{"formula": "BaAg2Te2 (barium silver telluride)", "sg": "P-3m1", "xc": "r2SCAN+rVV10", "average net Bader charge per Ag atom [e]": 0.15, "average net Bader charge per Ba atom [e]": 1.37, "average net Bader charge per Te atom [e]": -0.83}
{"formula": "ZnMn2F6 (zinc manganese fluoride)", "sg": "P42/mnm", "xc": "r2SCAN+U", "average net Bader charge per Zn atom [e]": 1.53, "average net Bader charge per Mn atom [e]": 1.66, "average net Bader charge per F atom [e]": -0.81}